Calculated properties

RPBE on r2SCAN geometries predicts that the recoil ejection of SiF from the surface of clean Si(100)-p(2×2) buckled-dimer surface after addition of 3.4 F atoms per nm² (surface-normal impulse toward the vacuum on all of SiF, linked to the slab by 3 Si–Si bonds, its Si located 1.52 Å below the uppermost atom, 1.18 nm² cell at 0 K) (remark: the same calculation in r2SCAN missed its lab check on differences between elements' cohesive energies) has an unrelaxed removal energy of neutral SiF (all atoms fixed) of 5.45 eV.